Computed values

We ran HSE06 hybrid DFT on AgInSnTe<sub>3</sub>Se (P1) and found that its calculated E<sub>g</sub> is 1.39 eV.
When Nb<sub>3</sub>Mo<sub>3</sub>Al<sub>2</sub> (Pmm2) is calculated with r²SCAN+D3(BJ)+SOC, the atomic volume is 16.0 Å³/atom.
We ran r2SCAN meta-GGA on TiAuAl (F-43m) and found that its heat of formation is -0.53 eV atom⁻¹.
We ran MS2 on MgPtCuSn (F-43m) and found that its density of states within about 0.2 eV of the Fermi energy is 0.250 states/eV per atom and its average Fermi velocity is 11.01 10⁵ m/s.
When InSbO3 (Pna21) is calculated with PBEsol+D3(BJ) (remark: doubtful: it includes the strain energy of another functional's geometry), the heat of formation is -1.42 eV atom⁻¹.
When KCsO (P4/nmm) is calculated with r2SCAN meta-GGA, the conduction-band effective mass is 0.55 m_e.
We ran DFT (PBEsol) on ZrTi<sub>3</sub>Pb<sub>2</sub>O<sub>4</sub> (Amm2) and found that its density of states within about 0.4 eV of the Fermi energy is 0.710 states/eV per atom, its spin polarization P close to the Fermi level is 28.87 % and its maximum local spin moment is 0.413 Bohr magnetons.
We ran PET-OMat-S (machine-learned potential) on MgCdSnS3 (P3m1) and found that its frequency of the lowest Γ-point optical mode (negative values denote imaginary frequencies) is 59.40 cm^-1.
When ScZrIr<sub>2</sub> (Fm-3m) is calculated with TM, the density of states within about 0.2 eV of the Fermi energy is 0.809 states/eV per atom and the average Fermi velocity is 4.671 10⁵ m/s.
We ran MACE-MPA-0 (machine-learned potential) on titanium(II) sulfide (TiS) (P-6m2) (+2.25% shear deformation between [1-100] and [0001]) and found that its total energy per atom referenced to zero strain is 2.549 meV atom⁻¹ and its σ<sub>shear</sub> is 2.426 GPa.
When MnFeZn<sub>4</sub> (P4/mmm) ([100] axis strained uniaxially by -0.8%) is calculated with r2SCAN meta-GGA, the magnetic moment per atom is 1.08 Bohr magnetons per atom.
We ran DFT (PBEsol) on CdHgS<sub>2</sub> (P3m1) (+1.2% (0001) biaxial strain) and found that its atomic volume is 25.5 Å³/atom.
We ran PET-OMat-S (machine-learned potential) on MgZrRuCu (P4mm) and found that its heat of formation is -0.24 eV atom⁻¹.
When L1₂-ordered Pd<sub>3</sub>Ag (-0.75% (001) biaxial strain) is calculated with EAM (force field) (remark: without LO-TO splitting), the highest optical phonon frequency at Γ is 208 cm^-1.
When WRu2Ga (P4/mmm) is calculated with DFT (PBEsol) (remark: without LO-TO splitting), the highest optical phonon frequency at Γ is 228 cm^-1.
We ran DFT (PBEsol) on GaAlAs<sub>2</sub> (R-3m) and found that its resistivity–mean free path product in the basal plane is 9.576 10⁻¹⁶ Ω m² and its ρλ along the c-axis is 8.245 10⁻¹⁶ Ω m².
When chalcopyrite magnesium germanium phosphide is calculated with DFT (PBEsol), the elastic tensor component C<sub>44</sub> is 44.56 GPa, the VRH Poisson's ratio is 0.308, the longitudinal acoustic velocity (polycrystalline average) is 6.021 km/s, the transverse sound velocity v<sub>t</sub> of the polycrystalline aggregate is 3.172 km/s and the Θ<sub>D</sub> (elastic) is 377.4 K.
When Mn<sub>4</sub>FeNi<sub>3</sub> (Fmm2) is calculated with r2SCAN meta-GGA (remark: doubtful: the cell isn't fully relaxed), the atomic volume is 12.2 Å³/atom.
When Cs<sub>2</sub>MoF<sub>5</sub> (P4/mmm) is calculated with DFT-LDA (remark: not the ground state; doubtful: it includes the strain energy of another functional's geometry), the heat of formation is -2.68 eV atom⁻¹.
When RbAu<sub>3</sub>Te<sub>2</sub> (P-3m1) is calculated with r2SCAN meta-GGA (remark: without LO-TO splitting), the highest optical phonon frequency at Γ is 201 cm^-1.
We ran SCAN0 on LaBiO3 (R-3) and found that its calculated E<sub>g</sub> is 5.02 eV.
We ran SevenNet-l3i5 (machine-learned potential) on barium indate (Ba<sub>2</sub>In<sub>2</sub>O<sub>5</sub>) (P4/mmm) and found that its heat of formation is -2.00 eV atom⁻¹.
When CaZrO3 (Pm-3m) (on the lattice of CaGeO3) is calculated with DFT-LDA (remark: without LO-TO splitting), the highest optical phonon frequency at Γ is 1088 cm^-1.
When K<sub>2</sub>N<sub>3</sub>Br (P4/mbm) is calculated with DFT (PBEsol), the calculated E<sub>g</sub> is 3.82 eV.
We ran MS-PBEl on magnesium metavanadate (MgV<sub>2</sub>O<sub>6</sub>) (C2/m) (+1.6% (001) biaxial strain) (remark: doubtful: this method may have relaxed the cell to another structure than the given one) and found that its calculated E<sub>g</sub> is 2.87 eV.
When ZnCd<sub>3</sub>Se<sub>4</sub> (P-43m) is calculated with DFT-LDA, the calculated E<sub>g</sub> is 0.48 eV.
When ZnAgCu (I4mm) is calculated with DFT (PBEsol), the density of states within about 0.2 eV of the Fermi energy is 0.278 states/eV per atom, the average Fermi velocity is 11.12 10⁵ m/s, the elastic tensor component C<sub>11</sub> is 157.1 GPa, the elastic tensor component C<sub>12</sub> is 106.0 GPa, the elastic tensor component C<sub>13</sub> is 130.1 GPa and the elastic tensor component C<sub>33</sub> is 119.2 GPa.
We ran HSE06 hybrid DFT on Hf2PdSi2 (Immm) (remark: without LO-TO splitting) and found that its highest optical phonon frequency at Γ is 458 cm^-1.
We ran DFT (PBEsol) on Pb3PtS7Te (R3m) and found that its frequency of the lowest Γ-point optical mode (negative values denote imaginary frequencies) is 11.66 cm^-1.
We ran DFT (PBEsol) on WGe2 (I4/mmm) (-0.75% uniaxial strain along [100]) (remark: without LO-TO splitting) and found that its highest optical phonon frequency at Γ is 269 cm^-1.
We ran PET-MAD-S 1.6+D3(BJ) (machine-learned potential) on Cs2NaLuI6 (Fm-3m) and found that its longitudinal acoustic velocity (polycrystalline average) is 2.407 km/s, its transverse sound velocity v<sub>t</sub> of the polycrystalline aggregate is 1.391 km/s and its Θ<sub>D</sub> (elastic) is 130.8 K.
When Sc<sub>2</sub>GeS (P6<sub>3</sub>/mmc) is calculated with DFT-LDA, the atomic volume is 18.3 Å³/atom.